Computed values

compound; symmetry; theory; remark; mixing energy relative to MgGeZn₂O₄ and MgGeZn₂S₄ in the Pmm2 structure [meV atom⁻¹]
MgGeZn2S2O2; Pmm2; HSE; doubtful: the cell and its end members may not have kept one structure; 51.97